Simulation summary

| crystal | space group | system | theory | remark | result |
|---|---|---|---|---|---|
| NF3 on GaN(0001) terminated by a 3:1 mix of OH and H2O on the top Ga atoms | - | not dissociated, surface concentration 0.95E14 cm-2 | ωB97M-V//r²SCAN+rVV10 | not checked against measurements; the slab has an unscreened polarization field; the surface is metastable, as it has a lower form; at best metastable, as a reacted form is lower in r2SCAN+rVV10 | Ead (negative values indicate attraction to the surface) -0.21 eV |
| ordered Mg0.75Cd0.25Te | P-43m | Hf at the Mg position, atomically ordered alloy | DD-RSH-CAM | spin-orbit coupling matters here, and is left out; less sure for a partly filled d or f shell | (2+/+) double donor level above the valence band 1.66 eV; (2+/+) double donor level below the conduction band 1.70 eV; (+/0) donor level above the valence band 2.56 eV; (+/0) donor level below the conduction band 0.79 eV; (0/-) acceptor level above the valence band 3.07 eV; (0/-) acceptor level below the conduction band 0.29 eV |